fluorite-type Sn2Pt in Fm-3m | PBE | lowest zone-center optical phonon frequency (negative if imaginary): 121.2 cm^-1
HfZrGeN in R3m, -1.5% uniaxial deformation along [0001] | PBEsol | density of states within about 0.2 eV of the Fermi energy: 0.434 states/eV per atom | ⟨v_F⟩: 5.861 10⁵ m/s | tension-positive uniaxial stress: -2.096 GPa
Ga3InB4O12 in R32, (0001) plane strained biaxially by -2.4% | PBE | lattice parameter a: 9.293 angstrom | cell length c: 7.618 angstrom | D_calc: 4.890 g cm⁻³ | average distance from each atom to its closest neighbor: 1.501 angstrom | shortest bond length from O to its first coordination sphere: 1.357 angstrom | maximum first-shell O–neighbour separation r_max: 1.379 angstrom
Mo4SSeTe6 in Pm | rev-vdW-DF2 | ΔH_f: -0.38 eV atom⁻¹
platinum germanide PtGe in F-43m | PBEsol | density of states within about 0.2 eV of the Fermi energy: 0.440 states/eV per atom | ⟨v_F⟩: 9.171 10⁵ m/s
BN in F-43m | HSE06@PBE | calculated electronic band gap: 5.85 eV [measured: band gap = 6.0 eV (cubic)]
hafnium zirconium tin sulfide HfZrSnS6 in P3m1, (0001) plane strained biaxially by +2% | PBE+D3(BJ) | lattice parameter a: 3.704 angstrom | cell length c: 17.10 angstrom | D_calc: 4.747 g cm⁻³ | average distance from each atom to its closest neighbor: 2.574 angstrom | shortest bond length from Zr to its first coordination sphere: 2.571 angstrom | maximum first-shell Zr–neighbour separation r_max: 2.572 angstrom
lithium magnesium chloride Li6MgCl8 in Fm-3m | LDA | ΔH_f: -2.04 eV atom⁻¹
barium calcium tin oxide BaCaSn2O6 in P4/mmm | MACE-MPA-0 (machine-learned potential) | incompressibility: 142 GPa
ordered Sn0.25Ge0.75Se in Pm, (001) plane strained biaxially by +1.5% | rev-vdW-DF2 | lattice parameter a: 4.488 angstrom | b: 4.019 angstrom | cell length c: 11.09 angstrom | D_calc: 5.420 g cm⁻³ | average distance from each atom to its closest neighbor: 2.618 angstrom | shortest bond length from Sn to its first coordination sphere: 2.797 angstrom
hafnium niobium carbide HfNbC2 in Fmmm | r2SCAN (remark: doubtful: it includes the strain energy of another functional's geometry) | ΔH_f: -0.93 eV atom⁻¹
Ni2TeO in P4/mmm | r2SCAN (remark: not the ground state) | magnetic moment: 0.38 Bohr magnetons per atom
gadolinium yttrium oxide GdYO2 in R3m, (0001) plane strained biaxially by -1% | MACE-MPA-0 (machine-learned potential) | volume: 19.0 Å^3/atom
La-Ru-Pb compound LaRu3Pb2 in P6/mmm | PET-OMat-S (machine-learned potential) | volume: 21.4 Å^3/atom
TaHfN in P4/nmm | r2SCAN | volume: 14.4 Å^3/atom
CuCNTe in R3m | MACE-MPA-0 (machine-learned potential) | lowest zone-center optical phonon frequency (negative if imaginary): 69.58 cm^-1